conversion of adsorbed Mo(CO)6 and adsorbed oxygen into adsorbed Mo(CO)5 and adsorbed CO2 on Mo(321) by optB88-vdW//rev-vdW-DF2 (remark: the same calculation in rev-vdW-DF2 missed its lab check; a lower path, on which other bonds change too, may exist) -> activation barrier from the separately adsorbed reactants 2.17 eV
conversion of adsorbed CCH2CHC and adsorbed oxygen into adsorbed CCHCHC and adsorbed OH on Ir(211) by r²SCAN+rVV10//rev-vdW-DF2 (remark: the same calculation in rev-vdW-DF2 missed its lab check) -> activation barrier from the separately adsorbed reactants 1.26 eV